Computed values

The F_N-Be_Ga associate in hexagonal GaN (charge +1, Cs symmetry, local vibrational mode: the 2nd highest of 5) was studied in DFT (r2SCAN) (remark: may lie within the host's longitudinal optical band), where its fraction of the mode's kinetic energy localized on the defect's Be atom equals 0.47, its normalized kinetic energy distribution (KED) weight in the mode for a neighboring N atom 1.71 Å away from the defect's Be equals 0.13, its fraction of the mode's kinetic energy on an N atom 1.70 Å from the defect's Be (larger fraction of 2 such atoms) equals 0.09, its proportion of the vibrational mode's kinetic energy carried by an N neighbour 1.70 Å away from the Be of the defect (lesser share of 2 such neighbours) equals 0.07 and its angle between the c axis and the displacement of the defect Be atom equals 21 degrees.